Ta4GaGeC2 (space group P-6m2), (11-20) surface, 6.3 Å film by HSE06 (remark: doubtful: it includes the strain energy of another functional's geometry) -> surface formation energy 2.6 J m-2
LuPb2 (space group I4/mmm, no. 139), (101) surface plane, 7.3 Å thick by r2SCAN -> workfunction 3.5 eV